DFT results

[r²SCAN] BiAlO3 (R3m), -1.2% biaxial strain in the (0001) plane: a-axis lattice constant = 5.305 Å, unit-cell edge length c = 6.739 Å, theoretical density = 8.613 g/cm3, average nearest-neighbor distance = 1.935 Å, strain along the (0001) plane normal = 0.320 % [observed: unstrained BiAlO3 (perovskite, R3c): density = 8.201 g/cm³ (from unit-cell volume)]
[LDA] GaIn3O6 (Cm), +2.4% biaxial strain in the (001) plane, other dimensions held: calculated electronic band gap = 0.64 eV
[PET-OMat-S (machine-learned potential)] Cd4S3Se (P3m1), at 2 GPa: V/N = 26.1 Å3/atom
[HSE] ST12 germanium: calculated minimum direct band gap = 1.032 eV
[SevenNet-0 (machine-learned potential)] LiFeSb (P4/nmm): lowest optical-branch frequency at the BZ center (negative for an imaginary mode) = 68.51 cm⁻¹
[vdW-DF-cx] trigonal Sc2Ge2S5 (P-3m1): average electron effective mass = 0.38 m_e
[PBE+D3(BJ)] monoclinic ordered TaW0.5Mo0.5S4 (Cm): calculated electronic band gap = 0.00 eV
[GGA-PBEsol] tetragonal Sr2TiSnO6 (I4/m): average electron effective mass = 0.63 m_e
[LDA+U] trigonal copper(I) gallium oxide (P3m1): net spin moment = 0.04 Bohr magnetons per atom
[PBE+D3] tetragonal ordered Cd0.5Zn0.5S (P-4m2), pressurized to 4.5 GPa: V/N = 21.1 Å3/atom
[GGA-PBEsol] monoclinic GeSiN2O (Cm), biaxially strained by -1.2% in the (001) plane: strain along the (001) plane normal = 0.660 %
[GGA-PBE] 24R-carborundum, pressurized to 4 GPa: calculated electronic band gap = 1.72 eV [observed: SiC (24R, R3m) at ambient pressure: band gap = 2.73 eV (indirect, exciton energy gap (exciton binding energy not added), low temperature, optical absorption and luminescence)]